Calculated properties

[harmonic transition-state theory on optB88-vdW//rev-vdW-DF2] elementary step chd* → cyclo[CH₂CHCHCHCHCH]* + H* on Rh(111) with coadsorbed Cl at 6.0 per nm², 1.01 nm² cell, chd: 1,3-cyclohexadiene (remark: the same calculation in rev-vdW-DF2 missed its lab check on clean surfaces' barriers; the layer rearranges into a higher form than its reference, and a lower one may exist; any barrier to entering the layer is left out; may be too fast, as any rise to the separated fragments isn't counted): log₁₀ of the reaction probability per gas-surface collision at 300 °C, without blocking by the layer = 0.0